Y4Ni2SiGe3 (Cm) was studied in rVV10 (remark: doubtful: it includes the strain energy of another functional's geometry), where its formation energy equals -0.73 eV/atom.